First-principles data

We ran PBEsol on Mn12Al3Ga (Im-3m) and found that its net spin moment is 1.1 Bohr magnetons per atom.